Crystal	Method	Remark	0 K thermochemical threshold energy [eV]
gas-phase ion-pair formation e⁻ + SiEt → Si⁻ + C2H5⁺ + e⁻	ωB97M-V//ωB97X-D3(BJ)	not checked against measurements	9.55
gas-phase dissociative electron attachment e⁻ + Zr(MeCp)2Me(OMe) → Zr(MeCp)Me(OMe) + MeCp⁻	PBE0-D3(BJ)//ωB97X-D3(BJ)	not checked against measurements	2.25
gas-phase ion-pair formation e⁻ + BMe2(NMe3) → BMe2⁻ + NMe3⁺ + e⁻	B2GP-PLYP-D3(BJ)//ωB97X-D3(BJ)	not checked against measurements	8.74
dipolar dissociation (DD) channel e⁻ + AlH(NCO) → [NCO]⁻ + [AlH]⁺ + e⁻ (gas phase)	B2GP-PLYP-D3(BJ)//ωB97X-D3(BJ)	not checked against measurements	8.48